First-principles data

a single Mo adatom on Al(111) with Pt in a quarter of its top layer | r²SCAN+rVV10 (remark: the added element's arrangement is assumed) | nearest-neighbour distance to Al at the saddle point for the most facile hop: 2.50 Å | adatom z coordinate at the saddle point of the easiest hop, with the clean surface's topmost atom at z = 0: 1.92 Å | abs(μ_spin) on the adatom (Hirshfeld, easiest-hop saddle): 3.04 μB